DFT results

r2SCAN+rVV10 predicts that a 2-atom Bi cluster on bare rutile TiO2(110) (lowest heaped or upright form) (remark: depends on the slab's thickness) has a shortest Bi-Bi distance within the cluster of 2.64 Å, a shortest distance to a surface Ti atom of 3.24 Å, a net Bader charge on the cluster of 0.13 e, a net Hirshfeld spin moment on the cluster of 0.0 μB and an adhesion energy against the free cluster frozen in this shape (positive if bound) of 0.50 eV.